First-principles data

RPBE//r2SCAN+rVV10 gives the reaction O-H* + Si(nPr)Cl3 → O-Si(nPr)Cl2* + HCl (first ligand exchange) on amorphous SiO₂ with 4.1 OH/nm² (in-plane supercell area 1.45 nm²) (remark: not checked against measurements; one patch of a glass that a learned potential made) an adsorption energy before reaction (negative if bound) of 0.41 eV, a reaction energy ΔE, separated reactants → separated products of 0.09 eV, an energy change from the separated reactants to the separated products, at the energetically preferred site found of -0.02 eV, a reaction energy excluding product desorption (separated reactants to adsorbed products) of 0.08 eV and an energy needed to release the adsorbed product into the gas phase of 0.01 eV.